Q: What does RPBE give for cubic Laves phase NaAu2(111)?
A: The Ea(NH3(g) dissociative adsorption, RPBE) is 1.12 eV, the activation barrier Ea for NH3(ads) dissociation calculated with the RPBE functional is 1.54 eV, the NH3 dissociation TS energy (RPBE) is 1.12 eV, the non-dissociative NH3 adsorption energy with the RPBE functional is -0.42 eV and the DFT-RPBE energy of side-by-side NH3 dissociation products is 0.35 eV.

Task: estimate the RPBE result for LaCuSi(10-12) in #194.
Answer: Ea(NH3(g) dissociative adsorption, RPBE) 0.31 eV, activation barrier Ea for NH3(ads) dissociation calculated with the RPBE functional 0.90 eV, NH3 dissociation TS energy (RPBE) 0.31 eV, non-dissociative NH3 adsorption energy with the RPBE functional -0.59 eV and DFT-RPBE energy of side-by-side NH3 dissociation products -1.16 eV